| Crystal | Space group | Case | Method | Remark | Result |
|---|---|---|---|---|---|
| trigonal CrW2Se4Te2 | P3m1 | -1.2% uniaxial deformation along [0001] | LDA | not the ground state; doubtful | computed band gap 0.67 eV |
| trigonal AlGa5P4As2 | P3m1 | - | GFN1-xTB (tight binding) | - | lowest optical phonon at the zone centre (negative if imaginary) 33.20 cm⁻¹ |
| Rb2YbCl4 | I4/mmm | - | HSE06 | - | computed smallest direct gap 2.560 eV |
| MgSn4Se5 | C2/m | - | SevenNet-l3i5 (machine-learned potential) | without LO-TO splitting | top optical phonon 188 cm-1 |